Simulation summary

HSE06 run on wurtzite gallium(III) nitride, In_Ga–Mg_Ga complex, charge 0, spin 1/2, about C1 symmetry, nucleus: Ga with 4 N at 1.91 to 1.96 Å, 1.91 Å from the atom with the most spin, the highest in isotropic coupling's size of 3 such (remark: may not be the lowest state of this charge; the cell is far too small for this state; sensitive to the k-mesh; the isotropic part lacks core polarization) finished: smallest-magnitude principal value of the ⁶⁹Ga hyperfine tensor = -40.9 MHz, intermediate-magnitude principal value of the ⁶⁹Ga hyperfine tensor = -44.1 MHz, principal value of A(⁶⁹Ga) with the greatest magnitude = -45.0 MHz
HSE06 run on β-Ga2O3 (C2/m), Al on Ga's site next to Zn on Ga's site, charge 0, spin 1/2, on the Ga site with 4 O at a mean 1.84 Å and the Ga site with 6 O at a mean 2.00 Å, about C1 symmetry, nucleus: Ga with 6 O at 1.93 to 2.09 Å, 3.43 Å from the atom with the most spin (remark: the isotropic part lacks core polarization) finished: smallest-magnitude principal value of the ⁶⁹Ga hyperfine tensor = -15.0 MHz, intermediate-magnitude principal value of the ⁶⁹Ga hyperfine tensor = -16.1 MHz, principal value of A(⁶⁹Ga) with the greatest magnitude = -16.3 MHz
HSE06 run on zincblende gallium(III) arsenide, N_As–O_As complex, charge 0, spin 1/2, about Cs symmetry, nucleus: Ga with 1 N at 2.03 Å and 3 As at 2.48 to 2.50 Å, 3.38 Å from the atom with the most spin (remark: this charge is never the stable one; the isotropic part lacks core polarization) finished: smallest-magnitude principal value of the ⁶⁹Ga hyperfine tensor = 75.6 MHz, intermediate-magnitude principal value of the ⁶⁹Ga hyperfine tensor = 77.0 MHz, principal value of A(⁶⁹Ga) with the greatest magnitude = 89.8 MHz